DFT results

Task: estimate the PBEsol result for the orthorhombic Ag3Au2(001) surface in Immm (21.5 Å film).
Answer: surface formation energy 1.13 J/m²

Q: What does MEAM (force field) give for the tetragonal Cu3Pd(100) surface in I4/mmm (7.4 Å film)?
A: The surface formation energy is 1.50 J/m².

Q: What does HSE06 give for the (100) surface of Nb5V in C2/m (14.5 Å film) (remark: doubtful: it includes the strain energy of another functional's geometry)?
A: The surface formation energy is 2.18 J/m².

Q: What does r²SCAN give for the orthorhombic BiIn2Te(010) surface in Cmcm (8.9 Å film)?
A: The surface formation energy is 0.30 J/m².

Task: estimate the r²SCAN result for the (100) surface of Mg2Rh2Si in P4/mbm (6.1 Å film).
Answer: surface formation energy 1.92 J/m²

Task: estimate the LDA result for the (100) surface of ScIn3AlN5 in Imm2 (5.1 Å film) (remark: doubtful: it includes the strain energy of another functional's geometry).
Answer: surface formation energy 1.82 J/m²

Task: estimate the BLYP result for the tetragonal O6Rh2W(001) surface in P42/mnm (4.5 Å film) (remark: doubtful: it includes the strain energy of another functional's geometry).
Answer: surface formation energy 1.67 J/m²

Task: estimate the HSE06 result for the cubic NiRuScZn(110) surface in F-43m (4.3 Å film) (remark: doubtful: it includes the strain energy of another functional's geometry).
Answer: surface formation energy 1.58 J/m²

Task: estimate the r²SCAN+rVV10 result for the hexagonal NiSn(10-11) surface in P6/mmm (8.3 Å film).
Answer: surface formation energy 1.46 J/m²

Q: What does r²SCAN+SOC give for the (001) surface of TaNb11 in Immm (9.8 Å film) (remark: doubtful: it includes the strain energy of another functional's geometry)?
A: The surface formation energy is 2.43 J/m².

Q: What does MS-B86bl give for the hexagonal AlSc2Zn3(10-10) surface in P63/mmc (9.1 Å film) (remark: doubtful: it includes the strain energy of another functional's geometry)?
A: The surface formation energy is 1.34 J/m².

Task: estimate the SevenNet-0 (machine-learned potential) result for the tetragonal GeS3Sc4(100) surface in I4/mmm (10.5 Å film).
Answer: surface formation energy 0.49 J/m²

Task: estimate the LDA result for the orthorhombic NiPt3(110) surface in Pmmm (4.4 Å film) (remark: doubtful: it includes the strain energy of another functional's geometry).
Answer: surface formation energy 2.39 J/m²

Task: estimate the HSE06 result for the rhombohedral PdRh2Ru(11-20) surface in R-3m (8.0 Å film) (remark: doubtful: it includes the strain energy of another functional's geometry).
Answer: surface formation energy 2.39 J/m²

Task: estimate the optB88-vdW result for the monoclinic Pd5Se2(001) surface in C2/c (10.9 Å film) (remark: doubtful: it includes the strain energy of another functional's geometry).
Answer: surface formation energy 0.91 J/m²

Task: estimate the PBEsol result for the (10-10) surface of BaCuO2 in P3121 (11.4 Å film).
Answer: surface formation energy 0.70 J/m²